With r²SCAN, we obtain for a Ga atom (neighbours O at 1.79, 1.85 and 1.93 Å; nearest metal Zn at 2.92 Å; 1.85 Å from the defect) with the most spin in its sphere at an O vacancy (charge +1; the missing O was bonded to 1 In and 2 Ga; nearest metals Ga at 1.9 Å, In at 2.2 Å, Ga at 2.6 Å, Zn at 3.2 Å and Zn at 3.3 Å) in amorphous InGaZnO4 with a low mass density of 4.75 g cm⁻³ (remark: a learned potential made the glass; this form is never the stable one in HSE06) a l = 0 component of the spin population in the atom's PAW augmentation sphere of 0.059 electrons, a p-orbital spin population in the atom's PAW sphere of 0.072 electrons and an atomic d spin population ρd within the PAW radius of 0.013 electrons.